DFT results

Task: estimate the GGA-PBEsol result for orthorhombic ordered Hf0.5Zr0.5TaSi2 (Pmm2).
Answer: density of states within about 0.2 eV of the Fermi level 0.420 states/eV per atom

Task: estimate the WC result for tetragonal HgPbSSe (P4/mmm) (on the lattice of PbCdSSe).
Answer: density of states within about 0.2 eV of the Fermi level 0.256 states/eV per atom and mean Fermi velocity 6.639 10⁵ m/s

Q: What does r²SCAN give for monoclinic Ag3Cu3Sn2 (Pm) (+0.75% biaxial strain in the (001) plane)?
A: The density of states within about 0.2 eV of the Fermi level is 0.227 states/eV per atom.

Task: estimate the rSCAN result for monoclinic IrNi3Si4 (Pm) (-0.75% biaxial strain in the (010) plane).
Answer: density of states within about 0.2 eV of the Fermi level 0.256 states/eV per atom